Simulation summary

crystal  symmetry  case  method  remark  effective mass of electrons [m0]
WMoSe2Te2  P-6m2  +1.5% biaxial strain in the (0001) plane  rSCAN  doubtful: the gap is so narrow that the bands may be inverted  0.63
Na3Cl2Br  Immm  -  WC  -  0.36